formula  symmetry  theory  theoretical band gap E_g [eV]
B4Os3Ru  P-6m2, no. 187  HSE06  0.00